entrance-channel complex of the gas-phase ZrCl<sub>4</sub> + SiH<sub>3</sub>N(CH<sub>3</sub>)<sub>2</sub> → Zr(N(CH<sub>3</sub>)<sub>2</sub>)Cl<sub>3</sub> + SiH<sub>3</sub>Cl exchange reaction, singlet spin state / PW6B95-D3(BJ)//ωB97X-D3(BJ) (remark: not checked against measurements) / enthalpy change from the free reactants at 298 K: -72.8 kJ/mol
amorphous SiO<sub>2</sub> with 4.1 OH per 100 Å² of surface, reaction O-H* + Ru(EtCp)2 → O-Ru(EtCp)* + EtCpH (Ru(EtCp)2 = bis(ethylcyclopentadienyl)ruthenium) at a full inhibitor layer of methanesulfonic acid (bound by MeSO3H + OH* → CH3SO3* + H2O; 3.4 per nm²), less one molecule per cell,, supercell area 1.45 nm², p<sub>gas</sub> = 10 Pa / transition-state theory on rev-vdW-DF2//r2SCAN+rVV10 (remark: not checked against measurements; from a constrained structure, not a true saddle; one patch of a glass that a learned potential made; the slab has a lower form; with estimated vibrations) / Arrhenius activation energy referenced to the adsorbed state at 250 °C: 2.88 eV / common logarithm of the forward reaction rate coefficient (per second, from the adsorbed state) at 250 °C: -16.7 / log10 of the back-reaction rate constant in s⁻¹ at 250 °C: 4.2 / log10 of the reactive sticking probability at 250 °C: -28.4
•Si≡C3 center with F added close to the interface of Al<sub>2</sub>O<sub>3</sub> with (0001)-oriented 4H-SiC, 0.9 Å from the Al<sub>2</sub>O<sub>3</sub>/4H-SiC(0001) Si-face interface (interface 1), on the 4H-SiC side / DFT-HSE06 (remark: one site in one model; the site was built around H, so may be tight; a lower structure may be missing; includes a wider rearrangement of the stack; not checked against measurements) / binding energy (positive if bound) relative to interstitial F 4.8 Å into the 4H-SiC (Fermi level at mid-gap of 4H-SiC): 6.55 eV / binding energy (positive if bound) relative to interstitial F 4.8 Å into the 4H-SiC (Fermi level at the CBM of 4H-SiC): 4.47 eV
ZrSiO4 (space group I41/amd), P migration by the interstitial mechanism, path: the lowest for long-range travel along one line, charge -1 / DFT-HSE06 (remark: a rival form or path lies close; not checked against measurements) / lowest principal component of the activation elastic dipole tensor, transition state minus the orientation average of the ground state (positive if the crystal expands): -10.4 eV / middle eigenvalue of ΔP = P<sub>saddle</sub> − ⟨P<sub>ground</sub> state⟩, with ⟨ ⟩ the average over orientations (positive for lattice expansion): -3.2 eV / highest principal value of the activation elastic dipole tensor (saddle point minus orientation-averaged ground state, positive for expansion): 9.8 eV
bare Ge(100), with buckled dimers (p(2×2)), surface Ge atom (bonded to 3 Ge, and to F of the adsorbate; 0.5 Å below the adsorbate-free surface's top heavy atom) beside reacted NF3 (split into F2N (on Ge) and F (on Ge)), coverage 0.78 per nm² / PBEsol ΔSCF on r2SCAN+rVV10 geometries (remark: a 3p hole stands in for the 3d one; other products may be lower) / Ge 3d5/2 XPS binding energy referred to the vacuum level of the surface before adsorption and calibrated to a single measured peak: 34.51 eV / Ge 3d5/2 binding energy shift relative to the substrate peak: 0.69 eV
WC (space group P-6m2), WC-type structure, in tension along [10-10], other stresses relaxed / DFT-r2SCAN (remark: not checked against measurements) / engineering tensile strain at peak stress: 22.5 %
a-In–Ga–Zn–O with cation ratio In:Ga:Zn = 4:2:3, O atom (neighbours Zn at 1.92 Å (which has 3 O), Ga at 2.10 Å (5 O), In at 2.10 Å (5 O), In at 2.58 Å (6 O); 3.3 Å from the defect) at an O vacancy (charge 0; the missing O was bonded to 1 In, 1 Ga and 1 Zn; nearest metals Ga at 1.5 Å, In at 1.7 Å, Zn at 2.3 Å, In at 3.2 Å and Zn at 3.4 Å) / r2SCAN ΔSCF (remark: not checked against measurements; a learned potential made the glass) / O 1s BE shift vs. mean O BE of the defect-free film: -0.08 eV
3R-tantalum carbosulfide, r2SCAN lattice parameters and atomic positions / LAK + Boltzmann transport with a constant mean free path (remark: the same calculation in r2SCAN missed its lab check; without dispersion, so weakly bound layers or chains may lie too far apart; so anisotropic that a polycrystal's value can lie far from the mean; numerically unsure, as it hardly conducts in one direction) / normal Hall coefficient at 295 K (low field along a, negative for n-type conduction): 6.38 ×10⁻¹⁰ m³/C / ordinary part of the weak-field Hall coefficient at 295 K for H//c (R<sub>H</sub> < 0 if electron-like): -1.71 ×10⁻¹⁰ m³/C / low-field ordinary Hall constant at 295 K, averaged over field directions (positive if hole-like): 3.68 ×10⁻¹⁰ m³/C
gaseous AlH(nBu), name: butylhydridoaluminium / ωB97M-V without VV10//ωB97X-D3(BJ) (remark: not checked against measurements) / static isotropic electronic polarizability α<sub>iso</sub>: 13.8 Å^3
bare Ru(0001), surface Ru atom (bonded to 9 Ru, and to Cl of the adsorbate; level with the adsorbate-free surface's top heavy atom; one of 3 alike) beside reacted AlMeCl2 (split into CH3AlCl (on Ru) and Cl (on Ru)), coverage 0.99 per nm² / RPBE ΔSCF on r2SCAN+rVV10 geometries (remark: its lab check passed, but had no case like this; other products may be lower) / Ru 3d5/2 BE (vs. E<sub>F</sub>, one-point calibration to experiment): 279.75 eV / Ru 3d5/2 binding energy shift relative to the substrate peak: -0.25 eV
pristine C54-TiSi<sub>2</sub>(001), reaction HfCpCl3 → HfCl3* + C5H5* (HfCpCl3 = trichloro(cyclopentadienyl)hafnium), 1.57 nm² surface unit cell / optB88-vdW//r2SCAN+rVV10 (remark: r2SCAN+rVV10 missed its lab check on barriers; a higher saddle may lie on the way; other bonds change too; the slab has a lower form) / transition-state energy relative to the separated reactants: -2.40 eV
HI(ads) + O(ads) → OH(ads) + I(ads) on Co/Si-terminated CoSi(100) / harmonic transition-state theory on optB88-vdW//rev-vdW-DF2 (remark: the same calculation in rev-vdW-DF2 missed its lab check on barriers) / lg(k<sub>f</sub>/s⁻¹) at 200 °C, site-normalised, unit coverages: 10.2 / lg(k<sub>f</sub>/s⁻¹) at 300 °C, site-normalised, unit coverages: 10.6 / lg(k<sub>f</sub>/s⁻¹) at 400 °C, site-normalised, unit coverages: 10.9 / log10 of the reverse rate constant in s⁻¹ at 300 °C, per site at unit coverages: 1.6
gas-phase reaction Ge(OAc)2 → Ge(OAc) + OAc / a collision-limit estimate on r2SCAN-D4//PBE0-D3(BJ) (remark: not checked against measurements) / upper-limit estimate of log10(k<sub>∞</sub> / s⁻¹) at T = 200 °C: -21.5 / upper-limit estimate of log10(k<sub>∞</sub> / s⁻¹) at T = 300 °C: -14.3 / upper-limit estimate of log10(k<sub>∞</sub> / s⁻¹) at T = 400 °C: -9.2
LaRh<sub>2</sub>Ge<sub>2</sub> (space group #139), r2SCAN lattice parameters and atomic positions / PBEsol + Boltzmann transport with a constant mean free path (remark: the same calculation in r2SCAN missed its lab check; a component's sign depends on the scattering that is assumed; so anisotropic that a polycrystal's value can lie far from the mean) / normal Hall coefficient at 295 K (low field along a, negative for n-type conduction): 3.00 ×10⁻¹⁰ m³/C / ordinary part of the weak-field Hall coefficient at 295 K for H//c (R<sub>H</sub> < 0 if electron-like): -5.20 ×10⁻¹⁰ m³/C / low-field ordinary Hall constant at 295 K, averaged over field directions (positive if hole-like): 0.266 ×10⁻¹⁰ m³/C
non-crystalline Al<sub>2</sub>O<sub>3</sub> layer over a non-crystalline InGaZnO<sub>4</sub> underlayer, added N atom (bonded to 1 H at 1.01 Å, 1 Al at 1.82 Å, 1 Ga at 1.98 Å and 1 In at 2.21 Å; 0.7 Å into the amorphous InGaZnO4 from the interface) at an O vacancy with added NH (charge 0; 1.2 Å into the amorphous InGaZnO4 from the interface) in a stack / PBEsol ΔSCF on HSE06 geometries (remark: atoms' shifts narrowly missed their lab check; one small model of the interface) / N 1s core level to amorphous InGaZnO<sub>4</sub> VBM energy separation (calibrated to one measured peak): 395.71 eV
SiO2 on Si(001), Si atom (bonded to 1 O at 1.64 Å and 3 Si at 2.34 to 2.43 Å; bonded to the added O; 0.7 Å into the Si from the interface) at a Si dangling bond (backed by three Si, a model of the Pb1 centre) with added OH (charge 0; 0.5 Å into the amorphous SiO2 from the interface) in a stack / r2SCAN ΔSCF on HSE06 geometries (remark: atoms' shifts narrowly missed their lab check; one small model of the interface; the frozen core made Si's shifts 12% too large in test molecules) / Si 2p core-level shift relative to the mean binding energy inside defect-free Si: 0.86 eV
hcp Ru(0001) under a thin melt-quenched SiO2 layer, layer of 38 atoms per nm², mean of 2 samples, 101 Å² surface cell / DFT-r2SCAN (remark: not checked against measurements; a learned potential made the layer) / fraction of reflected electrons with conserved in-plane wavevector: 0.59 / probability of electron reflection into another band: 0.35
TiN (titanium(III) nitride) (space group #225), (113) facet, miscut from nitrogen-terminated (111), not reconstructed, energetically preferred edge in PBEsol at the middle of the chemical potential range, most undercoordinated atom N with 3 neighbors, 0.33 N atoms per period short of the bulk-plus-terrace count / DFT-PBEsol (remark: not checked against measurements) / work function: 4.52 eV; vs experimental value: TiN (Fm-3m): work function = 3.75 eV
bare wurtzite ZnO(10-10), ordered monolayer of the thiol C10H5F17S (R-SH → RS* + H*, R = 1H,1H,2H,2H-perfluorodecyl, H* on a surface anion), packing density 1.99 molecules/nm², 1 per supercell / BEEF-vdW on rev-vdW-DF2 geometries (remark: not checked against measurements) / per-molecule reaction energy ΔE<sub>r</sub> (from the uncoated surface and gaseous reactant, ΔE<sub>r</sub> < 0 favorable): -2.57 eV
otherwise chlorine-covered silicon (001)-(2×1) surface, reaction GeH3CH3(g) → GeH2CH3* + H* (dissociative adsorption) at the two atoms of one dimer (bare Si and bare Si), surface cell area 2.36 nm² / HSE06-D3(BJ)//r2SCAN+rVV10 with a ωB97M-V cluster correction (remark: r2SCAN+rVV10 missed its lab check on barriers) / E<sub>a</sub> from the adsorbed state: 0.38 eV / transition-state energy relative to the separated reactants: -0.51 eV / ΔE‡_rev: 2.21 eV
rutile germanium oxide, Cu<sub>Ge</sub> defect, charge -1, spin 1, about D2h symmetry / DFT-HSE06 / total copper spin population: 1.14 electrons / total germanium spin population: 0.01 electrons / total oxygen spin population: 0.85 electrons
thiophene adsorbed on fluorinated monoclinic HfO2(-111), with 18.3 F per nm², molecular adsorbate, areal density 0.76 nm⁻² / HSE06-D3//r2SCAN+rVV10 (remark: not checked against measurements; the surface is metastable, as it has a lower form; a bond of the surface opens) / adsorbate binding energy E<sub>b</sub> (more negative = stronger binding): -0.75 eV
the reaction SiH2Cl* → SiHCl* + H* on Mo/Si-terminated tetragonal MoSi2(110) / harmonic transition-state theory on RPBE//rev-vdW-DF2 / decadic logarithm of the forward rate coefficient in s⁻¹ at 200 °C: 10.1 / decadic logarithm of the forward rate coefficient in s⁻¹ at 300 °C: 10.6 / decadic logarithm of the forward rate coefficient in s⁻¹ at 400 °C: 11.0 / log10 of the reverse rate constant in s⁻¹ at 300 °C, per site at unit coverages: 8.9
InGaZnO<sub>4</sub> (indium gallium zinc oxide) (space group #10), nearest-neighbor Ga<sub>Zn</sub>–V<sub>In</sub> pair, Ga and Zn ordered in rows, charge -1, spin 1/2, on the In site with 6 O at a mean 2.19 Å, about Cs symmetry, nucleus: In with 6 O at 2.15 to 2.21 Å, 3.83 Å from the atom with the most spin / PBEsol on HSE06 geometries / e²Qq/h of ¹¹⁵In: 143 MHz / site spin magnetisation (Voronoi-cell integration): 0.000 electrons